When gaseous Pb(C6H12NS2)2 (C6H12NS2 has SMILES CCN(C(=S)[S-])C(C)C) (from the crystal with space group C2/c, 2 formula units per primitive cell) is calculated with rev-vdW-DF2, the smallest harmonic vibrational wavenumber ν̃_min is 8 cm⁻¹.

We ran r2SCAN-D4//ωB97X-D3(BJ) on the gas-phase dissociative ionization e⁻ + Te(NHMe)(NEtMe) → Te(NHMe)⁺ + NEtMe + 2 e⁻ (remark: not checked against measurements; a ground state's spin is unsure) and found that its thermodynamic threshold (T = 0 K) is 9.25 eV.

When a pair made of aluminum incorporated on the zirconium sublattice and aluminum incorporated on the zirconium sublattice in hafnium zirconate in No. 7 (polar orthorhombic phase, Hf and Zr in alternate (001) planes, charge -1, spin 1/2, about C1 symmetry, nucleus: Al with 6 O at 1.87 to 2.04 Å, part of the defect, 1.87 Å from the atom with the most spin) is calculated with DD-PBE0 on HSE06 geometries (remark: this charge is never the stable one), the ²⁷Al quadrupolar coupling constant is -5.49 MHz and the spin density integrated over the atom's Voronoi cell is -0.009 electrons.

When a pair made of nitrogen incorporated on the oxygen sublattice and nitrogen incorporated on the oxygen sublattice in α-quartz germanium oxide (charge +1, spin 1/2, about C1 symmetry, nucleus: N with 1 N at 1.35 Å and 2 Ge at 1.92 to 1.96 Å, part of the defect, 1.35 Å from the atom with the most spin) is calculated with DD-PBE0 on HSE06 geometries, the ¹⁴N Fermi contact hyperfine constant is 29.1 MHz, the axial part b of the ¹⁴N hyperfine interaction (A∥ = a_iso + 2b) is 24.3 MHz, the ¹⁴N nuclear quadrupole coupling constant is 3.38 MHz and the spin density integrated over the atom's Voronoi cell is 0.455 electrons.

We ran harmonic transition-state theory on r2SCAN+rVV10//rev-vdW-DF2 on the reaction CH2CC* → CHCC* + H* on Al-terminated D023-ZrAl3(110) (remark: the same calculation in rev-vdW-DF2 missed its lab check on barriers) and found that its base-10 logarithm of the forward reaction rate constant in s⁻¹ at 200 °C is 0.8, its base-10 logarithm of the forward reaction rate constant in s⁻¹ at 300 °C is 3.0 and its base-10 logarithm of the forward reaction rate constant in s⁻¹ at 400 °C is 4.5.

When tungsten incorporated on the bismuth sublattice in BiSbTe3 in No. 10 (atomically ordered alloy, each species in equilibrium with its pure elemental phase) is calculated with r2SCAN+rVV10 with HSE06 band edges (remark: an unsure finite-size correction; not checked against measurements), the E_form (E_F at midgap) is 1.92 eV and the lowest-formation-energy charge state at midgap is 0.00 e.

When a 180°-rotated stack of monolayer MgBr2 on monolayer HfSe2 with its registry midway between AbC AcB and AbC BaC (bottom-up stacking notation, uppercase anions, strained into a commensurate 1×1 cell) is calculated with rev-vdW-DF2 (remark: not checked against measurements; sensitive to the choice of valence shells), the total energy minus that of the AbC AcB-stacked structure is 15.64 meV per unit cell and the d_int (distance between the layers' facing atomic planes) is 3.315 Å.

When an additional C atom in a-Ta50C25N25 (in one cell, at the highest saddle of the easiest endless path, with nearby atoms N 1.92, Ta 2.10, Ta 2.16, Ta 2.18, Ta 2.33 Å away, without zero-point energy) is calculated with PBEsol on rescaled r2SCAN geometries (remark: not checked against measurements; a most stable site has a host atom moved to another place, and a lower one may have been missed; exchange with the host's own atoms wasn't searched, and may be easier; for H in metallic glasses such barriers are mostly above the measured ones; a learned potential made the glass), the diffusion energy barrier is 2.92 eV.

When an O atom (bonded to 3 Ga; 2.87 Å from the defect) at an O vacancy (charge 0; the missing O was bonded to 3 Ga; nearest metals Ga at 1.4 Å, Ga at 1.7 Å, Ga at 2.1 Å, Ga at 3.1 Å and Ga at 3.6 Å) in amorphous InGaO_x (In/Ga = 1/5) is calculated with HSE06 on r2SCAN geometries (remark: such values missed their lab check; a learned potential made the glass), the C_Q(¹⁷O) is 5.79 MHz.

When V_N defect in the interface region of SiO2 on GaN(1-100) (6.2 Å into the GaN from interface 1, site bonded to 4 Ga) is calculated with HSE06 (remark: one site in one model), the net spin polarization N↑ − N↓ in charge state -1 is 0.00 μB and the nearest Ga–Ga spacing across the vacancy for q = -1 is 2.68 Å.

When the gas-phase abstraction pathway from Ta(CH3O)5 + H to Ta(CH3O)4(HCHO) + H2 is calculated with ωB97M-V//ωB97X-D3(BJ) (remark: this method missed its lab check on transition metals' reaction enthalpies), the ΔH of reaction at 298 K is -40.4 kJ/mol, the ΔG_rxn (100 °C, 1 bar) is -49.3 kJ/mol, the ΔG_rxn (200 °C, 1 bar) is -51.9 kJ/mol, the ΔG_rxn (300 °C, 1 bar) is -54.7 kJ/mol and the ΔG_rxn (400 °C, 1 bar) is -57.5 kJ/mol.

We ran r2SCAN molecular dynamics on one impact of a neutral 25 eV Cl atom on amorphous SiO2 with 1.4 free OH per nm² (incident along the normal, on a line that passes 0.34 Å from O 0.6 Å below the top and 1.46 Å from Si 1.2 Å below the top, slab at 0 K, depths below the host's highest atom, negative above it) (remark: one trajectory, not a mean; a learned potential made the glass) and found that its ΔE_pot at 37.7 fs is 6.90 eV, its ΔE_pot at 53.5 fs is 9.75 eV, its ΔE_pot at 95.8 fs is 12.01 eV, its ΔE_pot at 170 fs is 12.10 eV, its ΔE_pot at 207.2 fs is 11.76 eV and its ΔE_pot at 265.7 fs is 9.61 eV.